Simulation summary

Formula & Symmetry & Case & Method & Remark & γ$_{surf}$ [J m-2] \\
\hline
LaWB$_{4}$ & Pbam & (110) facet & r2SCAN meta-GGA & - & 2.08 \\
Sr$_{2}$Pb & Pnma & (210) facet & r2SCAN meta-GGA & - & 0.60 \\
YTaPt$_{2}$Sn$_{2}$ & I-42d & (100) facet & r2SCAN meta-GGA & - & 1.75 \\
Ta$_{2}$WSi$_{6}$ & I4/mmm & (102) facet & r²SCAN+rVV10 & - & 2.70 \\
NOF3 & Pa-3 & (100) surface & r²SCAN+rVV10 & - & 0.10 \\
nitrogen(III) fluoride & P6$_{3}$ & (21-30) facet & r²SCAN+rVV10 & - & 0.08 \\
SiPF$_{7}$ & R3m & (10-10) facet & r²SCAN+rVV10 & - & 0.10 \\
Dy$_{3}$PbB & Pm-3m & (110) facet & DFT (PBEsol) & - & 1.31 \\
GeMoN2S & P3m1 & (11-20) surface & r2SCAN meta-GGA & - & 2.32 \\
KIrO$_{2}$ & P6$_{3}$/mmc & (0001) facet & r2SCAN meta-GGA & - & 0.84 \\
Sn$_{4}$AsP$_{3}$ & P-3 & (0001) facet & r²SCAN+rVV10 & - & 0.21 \\
Cs$_{2}$TlSb$_{3}$As$_{4}$ & P2$_{1}$2$_{1}$2$_{1}$ & (101) facet & r²SCAN+rVV10 & perhaps lowered by a distortion & 0.23 \\
GaSn9 & I-4 & (100) surface & r2SCAN meta-GGA & - & 0.68 \\
CsNa$_{7}$Br$_{2}$ & P4/mmm & (105) facet & r²SCAN+rVV10 & - & 0.23 \\
SrCaAg2As2 & P-3m1 & (10-11) surface, another cut & r²SCAN+rVV10 & may be polar & 1.06 \\
pyrochlore yttrium pyrogermanate & Fd-3m & (211) facet & r2SCAN meta-GGA & - & 1.81 \\
dysprosium orthogallate & R3m & (01-12) facet & r2SCAN meta-GGA & - & 0.90 \\
ScZr7Ru & R3 & (21-31) surface & r2SCAN meta-GGA & - & 1.69 \\
Cu$_{3}$GeS$_{4}$ & P-43m & (221) facet & r²SCAN+rVV10 & - & 0.77 \\
Ga$_{2}$GeTe & I-42d & (102) facet & r²SCAN+rVV10 & - & 0.76 \\
Y$_{3}$GaN$_{2}$ & P6$_{3}$/mmc & (20-21) facet & r2SCAN meta-GGA & - & 1.20 \\
IrPS & P2$_{1}$3 & (110) facet & r²SCAN+rVV10 & - & 2.39 \\
TlAgZn$_{2}$As$_{2}$S$_{6}$ & I-42m & (100) facet & r2SCAN meta-GGA & - & 0.31 \\
HfZrNbAl & Amm2 & (001) surface & r2SCAN meta-GGA & - & 2.04 \\
Cs$_{2}$RbTa$_{3}$O$_{6}$(BO$_{3}$)$_{2}$ & Amm2 & (021) facet & r2SCAN meta-GGA & - & 0.97 \\
Rb2ZrTe3 & P21/c & (110) surface & r2SCAN meta-GGA & perhaps lowered by a distortion & 0.20 \\
LiMn$_{3}$Ge$_{2}$Te$_{6}$ & C2/m & (111) facet & r2SCAN meta-GGA & - & 0.33 \\
HgTaS$_{2}$ & R-3m & (0001) facet & r²SCAN+rVV10 & - & 0.25 \\
Zr$_{4}$O$_{5}$N$_{2}$ & Fmm2 & (201) facet & r2SCAN meta-GGA & - & 1.19 \\
stannous oxide & P2$_{1}$3 & (111) facet & r²SCAN+rVV10 & may be polar & 0.64 \\
YGe$_{3}$ & Cmcm & (130) facet & DFT-LDA & - & 1.13 \\
HgCdSbP$_{3}$ & P4$_{1}$ & (100) facet & r2SCAN meta-GGA & - & 0.48 \\